Simulation summary

When the neutral S vacancy in Bi₄Te₃S₃ (#160) is calculated with r²SCAN+rVV10, the change of the net moment by a vacancy is 0.00 μB.
When Cu₂HgGeTeS₃ (#8) is calculated with HSE06+D3, the calculated least direct gap is 1.02 eV, the calculated band gap with spin-orbit coupling is 0.97 eV, the density is 6.13 g/cm³ and the energy above competing phases is 53 meV/atom.
When BaGeN2 (Pbca) is calculated with r2SCAN, the shear modulus is 54 GPa and the Young's modulus is 141 GPa.
When a (101̄)-oriented CaZn₃O₄ surface (#8) is calculated with r2SCAN, the surface energy is 0.92 J/m2.